At the HSE06 hybrid DFT level, K2ZnO2 (Ibam, orthorhombic) shows a theoretical band gap of 3.81 eV.
At the HSE06 hybrid DFT level, Ta2RhIrSn2 (I-42d, tetragonal) shows a theoretical band gap of 1.65 eV.
At the HSE06 hybrid DFT level, Ag2PbCdS4 (Pc) shows a theoretical band gap of 0.60 eV.
According to HSE06 hybrid DFT, K2Ag2TiS4 (C222) has a theoretical band gap of 2.42 eV.